Computed values

* Ba5Ga6O14 in Cmc21, interstitial O: r2SCAN volume that one added O atom takes up -2.3 Å³, change of the cell's net moment with one O atom added 0.00 μB
* CaAu3Ga3 in P21/m, interstitial O: r2SCAN volume that one added O atom takes up 13.4 Å³, change of the cell's net moment with one O atom added 0.00 μB
* ScHf3N4 in Pm-3m, interstitial O: PBEsol volume that one added O atom takes up 11.4 Å³, change of the cell's net moment with one O atom added 0.00 μB